First-principles data

Task: estimate the vdW-DF2 result for ilmenite-type LN(10-11) (film thickness 8.7 Å) (remark: doubtful: it includes the strain energy of another functional's geometry).
Answer: surface energy 0.89 J/m2

Q: What does DFT-PBEsol give for Ni<sub>2</sub>Pt<sub>4</sub>Si<sub>3</sub> (Amm2)?
A: The mean distance from Ni to its 4 nearest neighbours is 2.565 Å.

Task: estimate the rev-vdW-DF2 result for SnNbVS<sub>6</sub> (Cm).
Answer: calculated band gap 0.00 eV

Q: What does RPBE give for tetragonal Ba-122(1 0 0) (I4/mmm) (film thickness 7.8 Å) (remark: doubtful)?
A: The density of states within about 0.2 eV of the Fermi level is 1.021 states/eV per atom.